Calculated properties

Calculations on ordered Cd0.75Zn0.25Te [P-43m] with PBEsol yield an E_form of -0.38 eV atom⁻¹.
With MACE-MPA-0 (machine-learned potential), we obtain for ScAl2InO6 [Cm] an E_form of -2.81 eV atom⁻¹.